Simulation summary

formula, space group, system, functional, remark, result
tetragonal ditungsten nitride (W₂N), "I4₁/amd, no. 141", "free-standing [110] nanowire (d = 0.78 nm), longitudinal transport at 300 K, one 24-atom W₁₆N₈ unit per period", r²SCAN, "not checked against measurements; partly reconstructed from the ideal cut; magnetic here, unlike the bulk, perhaps spuriously; functionals differ widely on its moments; its moments gain little, and may vanish with more k-points", ballistic conductance at E − EF = -0.2 eV 1.57 G₀; ballistic conductance at E − EF = -0.1 eV 1.84 G₀; ballistic conductance at E − EF = +0.1 eV 1.14 G₀; ballistic conductance at E − EF = +0.2 eV 1.88 G₀
"(Ca, Zr) co-doped layered hexagonal AlN with 16.7% Ca and 16.7% Zr on the cation sites, layers held flat", -, "lattice-matched in plane to wurtzite (0001), biaxially strained by 0%, one SQS supercell (Al₃₂Ca₈Zr₈N₄₈)", LDA, not checked against measurements, a 3.285 Å; cell length c 4.568 Å
a-Ga₂O₃, -, "Ga atom (bonded to 4 O at 1.82 to 1.90 Å), quenched structure 7, no defects", LAK on r2SCAN geometries, such values missed their lab check; a learned potential made the glass, ⁷¹Ga NMR quadrupolar coupling parameter C_Q 20.2 MHz
"indium gallium oxide (amorphous, 1 In per 2 Ga)", -, "In atom (bonded to 6 O at 2.07 to 2.53 Å), quenched structure 4, no defects", LAK on r2SCAN geometries, "such values missed their lab check, which had only other elements; a learned potential made the glass", C_Q (e²qQ/h) of ¹¹⁵In -164 MHz
a-La₂O₃/a-SiO₂ interface with a nearby oxygen vacancy, -, "1.5 Å into the amorphous La₂O₃ from interface 2, site bonded to 4 La, EF at the VBM of amorphous La₂O₃, vs. O₂ molecules", HSE06, one site in one model; a lower electronic state wasn't relaxed; not converged with the cell's size; not checked against measurements, formation energy (q = 0) 6.12 eV
otherwise H-terminated (111) face of diamond, -, "reaction NH2* → NH* + H* (decomposition of an adsorbed fragment; the group's H moves to a surface C atom that is two bonds from its site) at two neighbouring top atoms (C-NH2 and bare C), 0.88 nm² supercell", HSE06-D3(BJ)//r2SCAN+rVV10, "its k-points omit Γ, so the gap may be too wide", "calculated electronic gap of the thin slab model with its surface states prior to the reaction step 2.93 eV; E_HOMO − E_vac of the slab before the reaction step -4.61 eV; slab LUMO energy relative to vacuum before the reaction step -1.69 eV; calculated E_LUMO − E_HOMO of the thin slab in the TS configuration (surface states counted) 1.75 eV; calculated E_gap (thin slab, incl. surface states, products adsorbed) 1.92 eV"
TiN(111) with 1 ML O in the next-layer N positions and H on one third of the O, -, "band of the symmetric Ti-O stretch of OH bonded to three Ti (mixed with the Ti-O stretch of O bonded to three Ti; the higher in wavenumber of 2 such; 3 modes per cell), cell area 0.9 nm²", rev-vdW-DF2, such values missed their lab check in r2SCAN+rVV10; an idealized termination, harmonic vibrational frequency (intensity-weighted average) 485 cm⁻¹
c-elemental silicon, -, "Al_Si-Niᵢ, charge -1, Cs symmetry, atom: the defect's Al, with 4 Si and 1 Ni as neighbours", HSE06 at r2SCAN's lattice, -, "highest local vibrational mode (LVM) frequency with only this atom allowed to move (64-site supercell, single-k-point sampling) 410 cm⁻¹"
sublimation Zr2(hmds)2(NMe2)4Cl2(s) → Zr2(hmds)2(NMe2)4Cl2(g), -, "molecular solid, C2/c, 2 f.u. per primitive cell", r2SCAN+rVV10//rev-vdW-DF2, the same calculation in rev-vdW-DF2 missed its lab check on differences between like compounds, "magnitude of the static lattice energy (vibrations neglected) 172.6 kJ mol⁻¹; molar enthalpy of sublimation at T = 298 K, taken as the electronic sublimation energy minus 2RT 167.6 kJ mol⁻¹"
amorphous In-Ga-Zn oxide (In:Ga:Zn = 5:1:6), -, "Zn atom (bonded to 4 O at 1.89 to 2.07 Å), defect-free, quenched sample 7", r2SCAN with semicore states, such values missed their lab check; a learned potential made the glass, ⁶⁷Zn C_Q -18.1 MHz
the reaction (CH3)3CNH2* → CH3C(CH2)(CH3)NH2* + H* on Mo(110) precovered with 10.7 O per nm², -, 1.12 nm² cell, optB88-vdW//rev-vdW-DF2, "the same calculation in rev-vdW-DF2 missed its lab check on clean surfaces' barriers; the layer has a lower arrangement that the search missed; the layer rearranges into a higher form than its reference, and a lower one may exist; any barrier to entering the layer is left out", TS energy vs. gas-phase reactant -0.41 eV
gas-phase abstraction Ti(CH3)2Cp2 + NH2 → Ti(CH2)(CH3)Cp2 + NH3, -, -, ωB97X-D3(BJ), -, entropy of the doublet transition state relative to the separated reactants at 298 K and 1 bar -140.9 J/(mol K); ZPE contribution to ΔH‡ relative to the separated reactants on the doublet surface -0.2 kJ mol⁻¹